Calculated properties

- WPt2Cu (P4/mmm), -1.5% (100) biaxial strain: PBEsol electronic density of states near the Fermi level (within about 0.2 eV) 0.445 states/eV per atom, mean Fermi velocity ⟨vF⟩ 5.491 10⁵ m/s, elastic strain energy 9.286 meV per atom, mean in-plane normal stress in the tension-positive convention -7.243 GPa
- HfZnAl2 (P4/mmm): SG4 electronic density of states near the Fermi level (within about 0.2 eV) 0.256 states/eV per atom, mean Fermi velocity ⟨vF⟩ 8.231 10⁵ m/s, directionally averaged bare plasma frequency 5.801 eV, ωp (basal plane) 5.665 eV, ωp ∥ c 6.063 eV, orientationally averaged ρλ figure of merit 14.03 10⁻¹⁶ Ω m²
- CaMgPd2Si2 (P-3m1): HISS electronic density of states near the Fermi level (within about 0.2 eV) 0.333 states/eV per atom
- TiNiCuAl (P-6m2): HISS electronic density of states near the Fermi level (within about 0.2 eV) 0.480 states/eV per atom
- TmBi2O4Br (P4/mmm): HSE06 electronic density of states near the Fermi level (within about 0.2 eV) 0.382 states/eV per atom, spin polarization near the Fermi level -100 %, largest atomic spin magnetic moment 1.944 μ_B
- Ti3SnC (Pm-3m): r2SCAN electronic density of states near the Fermi level (within about 0.2 eV) 1.120 states/eV per atom, isotropic shear modulus μ (Hill approximation) 21.05 GPa, isotropic Young's modulus in the Voigt–Reuss–Hill (VRH) scheme 60.48 GPa, elastic stiffness coefficient c11 175.4 GPa, elastic stiffness coefficient c12 149.8 GPa, elastic stiffness coefficient c44 29.44 GPa
- Y2AuZn (Pm): vdW-DF3-opt2 electronic density of states near the Fermi level (within about 0.2 eV) 0.811 states/eV per atom, mean Fermi velocity ⟨vF⟩ 2.712 10⁵ m/s
- Fe2Co (Fd-3m), on the lattice of Fe2Pd: PBEsol+SOC electronic density of states near the Fermi level (within about 0.2 eV) 1.391 states/eV per atom, largest atomic spin magnetic moment 2.075 μ_B, largest magnitude of the atomic orbital moment μL 0.166 μ_B